Calculated properties

[MACE-MPA-0 (machine-learned potential)] Pb2ZrTiO6 (PZT 50/50) in Pmm2, no. 25, +3.38% shear deformation between [100] and [001]: energy relative to the unstrained cell = 1.017 meV/atom, shear stress = 0.748 GPa
[GGA-PBE] Ge3Si in R-3m, no. 166, +4.5% shear deformation between [11-20] and [1-100]: energy relative to the unstrained cell = 7.782 meV/atom, shear stress = 2.347 GPa
[GGA-PBEsol] Pt2In3Al in Cmmm, no. 65, biaxially strained by -4.5% in the (001) plane (remark: doubtful): energy relative to the unstrained cell = 46.91 meV/atom
[r²SCAN] Mn4N in Pm-3m, +2.4% biaxial strain in the (111) plane (remark: doubtful: it includes the strain energy of another functional's geometry): energy relative to the unstrained cell = -62.78 meV/atom
[GGA-PBEsol] MgHgS2 in R3m, no. 160, +3% (0001) biaxial strain, out-of-plane dimension fixed: energy relative to the unstrained cell = 17.27 meV/atom, mean in-plane stress, positive in tension = 3.688 GPa
[GGA-PBE] BaSrBi in Imm2, -3.6% biaxial strain in the (100) plane, other dimensions held: energy relative to the unstrained cell = 26.48 meV/atom, mean in-plane stress, positive in tension = -2.825 GPa
[r²SCAN] wurtzite aluminum phosphide in P6_3mc, no. 186, biaxially strained by +1% in the (0001) plane: energy relative to the unstrained cell = 2.581 meV/atom, mean in-plane stress, positive in tension = 2.005 GPa
[GGA-PBE] YSc2N3 in C2/m, no. 12, biaxially strained by +3% in the (100) plane: energy relative to the unstrained cell = 27.28 meV/atom, mean in-plane stress, positive in tension = 11.34 GPa
[GGA-PBEsol] Ga3AlAs4 in Cm, +1% biaxial strain in the (001) plane, other dimensions held: energy relative to the unstrained cell = 2.316 meV/atom, mean in-plane stress, positive in tension = 1.599 GPa
[PET-OMAD-S+D3(BJ) (machine-learned potential)] MgCdCl4, 2D form, uniaxial strain of +4% in the sheet plane, transverse to the shortest primitive vector, no Poisson relaxation: energy relative to the unstrained cell = 6.558 meV/atom, uniaxial stress, positive in tension = 1.284 N/m
[PET-MAD-S 1.6 (machine-learned potential)] 2H-CuAlO2 in P63/mmc, -1.2% biaxial strain in the (0001) plane: energy relative to the unstrained cell = 3.343 meV/atom, mean in-plane stress, positive in tension = -4.592 GPa
[LDA] In6As5N in P31m, +2.4% biaxial strain in the (0001) plane: energy relative to the unstrained cell = 11.83 meV/atom, mean in-plane stress, positive in tension = 3.034 GPa
[LDA] beta-silicon carbide, uniaxial [001] strain of +1.2%: energy relative to the unstrained cell = 1.431 meV/atom, uniaxial stress, positive in tension = 4.025 GPa
[GFN1-xTB (tight binding)] wurtzite GaN in P63mc, +3.6% biaxial strain in the (11-20) plane: energy relative to the unstrained cell = 19.67 meV/atom, mean in-plane stress, positive in tension = 6.420 GPa
[PET-OMat-S (machine-learned potential)] GaAlO3 in Cm, no. 8, +3% (100) biaxial strain, out-of-plane dimension fixed: energy relative to the unstrained cell = 21.45 meV/atom, mean in-plane stress, positive in tension = 10.36 GPa
[MACE-MPA-0 (machine-learned potential)] In2SeS, sheet, +4% uniaxial strain in its plane, at right angles to a shortest lattice vector: energy relative to the unstrained cell = 8.811 meV/atom, uniaxial stress, positive in tension = 1.993 N/m
[Stillinger-Weber (force field)] CdHgZn2Se4 in P3m1, no. 156, +2% (11-20) biaxial strain, out-of-plane dimension fixed: energy relative to the unstrained cell = 8.299 meV/atom, mean in-plane stress, positive in tension = 2.575 GPa
[GGA-PBE] alumotantite (aluminum tantalate), -3% (100) biaxial strain, out-of-plane dimension fixed (remark: doubtful): energy relative to the unstrained cell = 34.70 meV/atom
[GGA-PBEsol] KLaAu4O8 in I-4, no. 82, +2% (001) biaxial strain, out-of-plane dimension fixed: energy relative to the unstrained cell = 6.311 meV/atom, mean in-plane stress, positive in tension = 3.752 GPa
[GGA-PBE] La2YLuO6 in P3m1, no. 156, biaxially strained by -0.75% in the (0001) plane: energy relative to the unstrained cell = 1.399 meV/atom, mean in-plane stress, positive in tension = -1.962 GPa
[PET-OMat-S (machine-learned potential)] BiSBr, sheet, -1.5% biaxial strain in its plane: energy relative to the unstrained cell = 3.300 meV/atom, mean in-plane stress, positive in tension = -0.935 N/m
[PET-OMat-S (machine-learned potential)] In3GaN4 in P3m1, no. 156, +1% (0001) biaxial strain, out-of-plane dimension fixed: energy relative to the unstrained cell = 2.729 meV/atom, mean in-plane stress, positive in tension = 2.862 GPa
[PET-OMat-S (machine-learned potential)] CoMn in R-3m, no. 166, +3.6% shear deformation between [11-20] and [0001]: energy relative to the unstrained cell = 5.300 meV/atom, shear stress = 4.505 GPa
[SevenNet-0 (machine-learned potential)] Ti3Nb2Cr3N8 in Pm, no. 6, biaxially strained by +1.2% in the (010) plane: energy relative to the unstrained cell = 2.412 meV/atom, mean in-plane stress, positive in tension = 3.267 GPa
[EAM (force field)] TaW2 in Fmmm, +2% uniaxial strain along [100], other dimensions held: energy relative to the unstrained cell = 8.017 meV/atom, uniaxial stress, positive in tension = 7.617 GPa
[PET-OMAD-S (machine-learned potential)] HfTiS2Se2, sheet, +0.5% uniaxial strain along a shortest lattice vector: energy relative to the unstrained cell = 0.195 meV/atom, uniaxial stress, positive in tension = 0.331 N/m
[PET-OMAD-S (machine-learned potential)] příbramite (copper antimony diselenide) in Pnma, no. 62, biaxially strained by -3% in the (010) plane: energy relative to the unstrained cell = 9.311 meV/atom, mean in-plane stress, positive in tension = -2.299 GPa
[PET-OMat-S (machine-learned potential)] Ti2Nb3VN6 in Cm, no. 8, -3% (001) biaxial strain, out-of-plane dimension fixed: energy relative to the unstrained cell = 41.69 meV/atom, mean in-plane stress, positive in tension = -23.53 GPa
[CHGNet 0.3.0 (machine-learned potential)] alpha-boron in R-3m, no. 166, uniaxial [1-100] strain of +1.5%: energy relative to the unstrained cell = 0.306 meV/atom, uniaxial stress, positive in tension = 0.832 GPa
[revPBE] cubic indium arsenide in F-43m, no. 216, +1.8% shear deformation between [001] and [110]: energy relative to the unstrained cell = 0.913 meV/atom, shear stress = 0.560 GPa
[PET-OMat-S (machine-learned potential)] ZrTiTe4, 2D form, biaxial in-plane strain ε = -3%: energy relative to the unstrained cell = 13.29 meV/atom, mean in-plane stress, positive in tension = -1.649 N/m
[GGA-PBEsol] TiO2(B) in C2/m, -1.5% uniaxial strain along [010]: energy relative to the unstrained cell = 2.200 meV/atom, uniaxial stress, positive in tension = -3.664 GPa